DFT results

We ran r²SCAN on rhombohedral cesium tribromogermanate and found that its refractive index for light polarized perpendicular to the c axis is 2.261 and its refractive index for light polarized along the c axis is 2.234.

We ran HSE on electrons in LiHoGe (P-62m) and found that its peak thermoelectric power factor per relaxation time at 300 K is 3.5 ×10¹⁰ W/(m K² s), its peak thermoelectric power factor per relaxation time at 600 K is 9.9 ×10¹⁰ W/(m K² s) and its peak thermoelectric power factor per relaxation time at 900 K is 15 ×10¹⁰ W/(m K² s).

When cubic MoSBr (F-43m, cubic) is calculated with r²SCAN (remark: signs depend on the cell's orientation), the 41 component of the linear electro-optic tensor r is -2.89 pm/V.

When tetragonal AlIn2Sb3 (I-4m2, tetragonal) (at a temperature of 300 K) is calculated with r2SCAN+rVV10, the median mean free path Λ of thermal energy carriers is 220 nm, the κ-weighted median phonon speed is 1.9 km/s and the thermal-conductivity-weighted median phonon lifetime is 110 ps.

We ran r²SCAN on orthorhombic LiZn(CO3)(OH) (Pmn21, orthorhombic) (remark: signs depend on the cell's orientation) and found that its piezoelectric coefficient e15 is -0.05 C m⁻², its piezoelectric coefficient e24 is -0.25 C m⁻², its piezoelectric coefficient e31 is 0.09 C m⁻², its piezoelectric coefficient e32 is -0.75 C m⁻² and its piezoelectric coefficient e33 is -0.17 C m⁻².

When orthorhombic Co2Sc3Si3 (Cmcm, orthorhombic) is calculated with r²SCAN, the zero-point lattice expansion ΔV/V is 0.54 % of volume, the volume V at T = 300 K is 15.72 Å³/atom, the ρ(300 K) is 4.45 g/cc, the static-lattice bulk modulus is 125 GPa, the modulus of hydrostatic compression at a temperature of 0 K is 123 GPa and the modulus of hydrostatic compression at a temperature of 300 K is 120 GPa.

We ran r2SCAN + spin-orbit coupling on holes in Hg2ZnO3 (Cmc21) (remark: The undoped crystal's own electrons and holes change the coefficient by 10 μV/K or more up to 10²⁰ per cm³ at 300 K, up to 10²⁰ at 600 K and up to 10²¹ at 900 K, and the second set's often at heavier doping and lower temperature too. Those values, of which some even have their sign reversed, hang on the gap, and on giving electrons and holes the same relaxation time. r2SCAN usually makes a gap too narrow. HSE06 gives these bands a gap of 0.08 eV) and found that its peak thermoelectric power factor per relaxation time at 300 K is 7.0 ×10¹⁰ W/(m K² s), its peak thermoelectric power factor per relaxation time at 600 K is 23 ×10¹⁰ W/(m K² s) and its peak thermoelectric power factor per relaxation time at 900 K is 33 ×10¹⁰ W/(m K² s).

We ran r2SCAN+U and HSE06 on orthorhombic WGa2MnO8 (Cmmm, orthorhombic) and found that its highest polar longitudinal optical phonon frequency is 840 1/cm.

When orthorhombic BeCdS2 (Pmc21, orthorhombic) (at a temperature of 600 K) is calculated with r²SCAN, the percentage ratio of third-order to harmonic forces under classical thermal sampling is 27, the 4ph percentage of the scattering rate of heat-carrying modes is 17 and the off-diagonal contribution to lattice thermal conductivity in percent is 3.

When valence-band holes in monoclinic SnGaF5 (C2/c, monoclinic) is calculated with HSE06 + spin-orbit coupling, the thermopower at 600 K for a doping level of 1e+18 cm⁻³ is 806 μV/K, the thermopower at 600 K for a doping level of 1e+19 cm⁻³ is 607 μV/K, the thermopower at 600 K for a doping level of 1e+20 cm⁻³ is 408 μV/K and the thermopower at 600 K for a doping level of 1e+21 cm⁻³ is 207 μV/K.

We ran HSE06 + spin-orbit coupling on n-type conduction in orthorhombic La3SbO7 (Cmcm, orthorhombic) and found that its peak thermoelectric power factor per relaxation time at 300 K is 3.1 ×10¹⁰ W/(m K² s), its peak thermoelectric power factor per relaxation time at 600 K is 8.5 ×10¹⁰ W/(m K² s) and its peak thermoelectric power factor per relaxation time at 900 K is 15 ×10¹⁰ W/(m K² s).

We ran r²SCAN on monoclinic ThB4O8 (C2/c, monoclinic) (at a temperature of 600 K) and found that its phononic part of the thermal conductivity is 6.0 W/m·K, its lattice thermal conductivity without isotope scattering is 6.1 W/m·K, its κL at 100 nm grain size is 4.8 W/m·K, its lattice thermal diffusivity is 1.6 mm²/s, its constant-volume heat capacity is 3.86 MJ/(m³ K) and its heat-capacity-weighted mean anharmonic linewidth relative to frequency (%) is 1.7.

We ran r2SCAN + spin-orbit coupling on valence-band holes in trigonal AlBaSiH (P3m1, trigonal) (remark: The undoped crystal's own electrons and holes change the coefficient by 10 μV/K or more up to 10¹⁹ per cm³ at 900 K, and the second set's often at heavier doping and lower temperature too. Those values hang on the gap, and on giving electrons and holes the same relaxation time. r2SCAN usually makes a gap too narrow. HSE06 gives these bands a gap of 1.18 eV) and found that its peak thermoelectric power factor per relaxation time at 300 K is 14 ×10¹⁰ W/(m K² s), its peak thermoelectric power factor per relaxation time at 600 K is 49 ×10¹⁰ W/(m K² s) and its peak thermoelectric power factor per relaxation time at 900 K is 79 ×10¹⁰ W/(m K² s).

We ran r²SCAN on ZnAl4As4Se (R3m) and found that its average linear thermal expansion coefficient at 1000 K is 6.2 ppm/°C and its average linear thermal expansion coefficient at 1300 K is 6.2 ppm/°C.

We ran r²SCAN on hexagonal Zn6La2Ge3 (P-62m, hexagonal) and found that its thermal pressure slope ∂Pth/∂T along a at 300 K is 3.9 MPa/K, its thermal pressure coefficient along the b axis at 300 K is 3.9 MPa/K and its thermal pressure slope ∂Pth/∂T along c at 300 K is 4.2 MPa/K.

We ran r²SCAN on monoclinic Eu3B2O6 (C2/c, monoclinic) (at a temperature of 600 K) and found that its grain-interior phonon thermal conductivity parallel to a at 100 nm grain size is 1.3 W/m·K, its lattice thermal conductivity κL of an individual 100 nm crystallite along the b axis is 1.4 W/m·K and its intragranular κ_lat along the c axis (grain size 100 nm) is 1.2 W/m·K.

When Ga4SnO8 (C2/m) is calculated with r²SCAN, the highest phonon frequency ω_max is 780 1/cm, the phonon band center is 390 1/cm, the Debye temperature from the mean phonon frequency is 748 K, the largest frequency gap in the phonon band structure is 0 1/cm, the zero-point energy is 72.6 meV per atom and the constant-volume specific heat capacity at 298 K is 0.452 kJ/(kg K).

When triclinic WMg2AgO6 (P1, triclinic) is calculated with r2SCAN and HSE06, the static dielectric constant ε0 is 21.

We ran r²SCAN on orthorhombic strontium niobium oxynitride (SrNbO2N) (Ima2, orthorhombic) and found that its powder SHG coefficient is 10.6 pm/V, its largest second-harmonic generation d coefficient for all-parallel polarisations is 17.4 pm/V and its Miller's rule coefficient Δ is 0.028 pm/V.

We ran r2SCAN and r2SCAN+rVV10 on monoclinic palladium disulfide (PdS2) (C2/m, monoclinic) and found that its highest polar longitudinal optical phonon frequency is 416 1/cm.

We ran r2SCAN+rVV10 on half-Heusler BiMgLi and found that its vibrational free energy at 50 K is 32 meV per atom, its vibrational free energy at 100 K is 28 meV per atom, its vibrational free energy at 200 K is 8 meV per atom, its vibrational free energy at 298 K is -23 meV per atom, its vibrational free energy at 600 K is -159 meV per atom and its vibrational free energy at 1000 K is -399 meV per atom.

When rhombohedral NbCu3TeSe3 (R3m, rhombohedral) (at a temperature of 600 K) is calculated with r²SCAN, the phononic part of the thermal conductivity is 2.2 W/m·K, the lattice thermal conductivity without isotope scattering is 2.2 W/m·K, the κL at 100 nm grain size is 1.5 W/m·K, the lattice thermal diffusivity is 1.3 mm²/s, the constant-volume heat capacity is 1.73 MJ/(m³ K) and the heat-capacity-weighted mean anharmonic linewidth relative to frequency (%) is 4.2.

We ran r²SCAN on cubic Au3Y3Sb4 (I-43d, cubic) and found that its vibrational free energy at 50 K is 19 meV per atom, its vibrational free energy at 100 K is 13 meV per atom, its vibrational free energy at 200 K is -15 meV per atom, its vibrational free energy at 298 K is -54 meV per atom, its vibrational free energy at 600 K is -219 meV per atom and its vibrational free energy at 1000 K is -498 meV per atom.

When n-type conduction in cubic Lu2BaO4 (Fd-3m, cubic) is calculated with r2SCAN + spin-orbit coupling, the peak thermoelectric power factor per relaxation time at 300 K is 2.6 ×10¹⁰ W/(m K² s), the peak thermoelectric power factor per relaxation time at 600 K is 7.2 ×10¹⁰ W/(m K² s) and the peak thermoelectric power factor per relaxation time at 900 K is 13 ×10¹⁰ W/(m K² s).